Calculated properties

| crystal | case | theory | remark | Ge 3d5/2 core-electron binding energy (CEBE) from the adsorbate-free substrate's vacuum level on a scale anchored to one measured line [eV] | EB(Ge 3d5/2) − EB(substrate Ge 3d5/2) [eV] |
|---|---|---|---|---|---|
| clean Ge(100)-p(2×2) with buckled dimers | surface Ge atom (bonded to 3 Ge, and to Hf of the adsorbate; 0.3 Å below the adsorbate-free surface's top heavy atom) beside the adsorbed product of the step Hf(NMe2)4 → Hf(NMe2)3* + NMe2*, at a coverage of 0.78/nm² | HSE06 ΔSCF on r2SCAN+rVV10 geometries | its lab check passed, but had no case like this; a 3p hole stands in for the 3d one; the product may have lower forms | 33.51 | -0.31 |